- beta-Si$_{3}$N$_{4}$, substitutional osmium on the silicon site (OsSi), net spin 1 μB at charge -3 and 2 μB at charge -4: HSE06 hybrid DFT (remark: one charge is never the lowest (negative U); the spin is unsure; an unsure charge correction) ΔQ in the one-dimensional configuration coordinate diagram (-3/-4) 1.86 amu^½ Å, ΔR$_{max}$ between charge states -3 and -4 0.24 Å
- m-HfO$_{2}$, interstitial molybdenum atom (Mo$_{i}$), net spin 1 μB at charge +3 and 2 μB at charge +2, in a metastable form at charge +2: r2SCAN meta-GGA ΔQ in the one-dimensional configuration coordinate diagram (+3/+2) 4.81 amu^½ Å, ΔR$_{max}$ between charge states +3 and +2 0.32 Å
- Ge, substitutional iron dopant (FeGe), net spin 2 μB at charge 0 and 3 μB at charge -1, in a metastable form at charge -1: DD-r2SCAN (remark: the spin is unsure; may be a broken-symmetry spin state; depends on the cell's size) ΔQ in the one-dimensional configuration coordinate diagram (0/-1) 2.12 amu^½ Å, ΔR$_{max}$ between charge states 0 and -1 0.07 Å
- GaAs, vacant gallium site (VGa), net spin 3 μB at charge 0 and 2 μB at charge -1: HSE06 hybrid DFT (remark: the spin is unsure) ΔQ in the one-dimensional configuration coordinate diagram (0/-1) 3.51 amu^½ Å, ΔR$_{max}$ between charge states 0 and -1 0.26 Å
- 4H-SiC, substitutional fluorine on the carbon site (FC), on the quasi-cubic site of C, net spin 0 μB at charge +1 and 1 μB at charge 0: DD-r2SCAN ΔQ in the one-dimensional configuration coordinate diagram (+1/0) 2.04 amu^½ Å, ΔR$_{max}$ between charge states +1 and 0 0.31 Å
- extra hydrogen atom in an interstitial position near the Al$_{2}$O$_{3}$/SiC(0001) boundary (4H polytype), 4.8 Å into the 4H-SiC from interface 2, the C face, (000-1), of 4H-SiC against Al2O3, bonded to 1 C + 1 Si at charge +1, bonded to 3 Si at charge -1: HSE06 hybrid DFT (remark: one site in one model; a metastable level; this method missed its lab check; includes rebonding) ΔQ = (Σ m$_{i}$ ΔR_i²)^½ between charge states +1 and 0 1.7 amu^½ Å
- zinc-blende InP in F-43m, vacancy of In, net spin 2 μB at charge -1 and 1 μB at charge -2: HSE06 hybrid DFT (remark: the same atoms are lower as another defect; the spin is unsure) ΔQ in the one-dimensional configuration coordinate diagram (-1/-2) 4.68 amu^½ Å, ΔR$_{max}$ between charge states -1 and -2 0.43 Å
- diamond cubic Si in Fd-3m, Al on Si's site next to Au on Si's site, net spin 1 μB at charge +1 and 2 μB at charge 0: HISS (remark: the spin is unsure) ΔQ in the one-dimensional configuration coordinate diagram (+1/0) 1.90 amu^½ Å, ΔR$_{max}$ between charge states +1 and 0 0.10 Å
- interstitial O near the interface of amorphous HfO2 on amorphous In3GaZn2O8, 5.9 Å into the amorphous HfO2 from interface 1, bonded to 2 Hf + 1 O at charge +2, bonded to 3 Hf at charge -2: HSE06 hybrid DFT (remark: one site in one model; a metastable level; the glass itself may hold the carrier; includes a wider rearrangement of the stack; the defect moves or rebonds away from this site; not converged with the cell's size; this method missed its lab check; includes rebonding) ΔQ = (Σ m$_{i}$ ΔR_i²)^½ between charge states +2 and +1 16.8 amu^½ Å
- alpha-quartz SiO$_{2}$ in P3$_{2}$21, vacant silicon site (VSi), net spin 0 μB at charge -2 and 1 μB at charge -3: r2SCAN meta-GGA (remark: an unsure charge correction) ΔQ in the one-dimensional configuration coordinate diagram (-2/-3) 8.23 amu^½ Å, ΔR$_{max}$ between charge states -2 and -3 1.23 Å
- monoclinic ZrO$_{2}$, substitutional tungsten on the zirconium site (WZr), net spin 1 μB at charge +1 and 2 μB at charge 0: HISS ΔQ in the one-dimensional configuration coordinate diagram (+1/0) 1.58 amu^½ Å, ΔR$_{max}$ between charge states +1 and 0 0.11 Å
- GaN, substitutional silicon on the nitrogen site (SiN), net spin 1 μB at charge 0 and 0 μB at charge -1: HSE06 hybrid DFT ΔQ in the one-dimensional configuration coordinate diagram (0/-1) 1.50 amu^½ Å, ΔR$_{max}$ between charge states 0 and -1 0.08 Å